[ωB97M-V//ωB97X-D3(BJ)] gas-phase dissociative electron attachment e⁻ + MoCl3(OMe) → MoCl2(OMe) + Cl⁻ (remark: not checked against measurements): thermochemical threshold energy at 0 K = -0.26 eV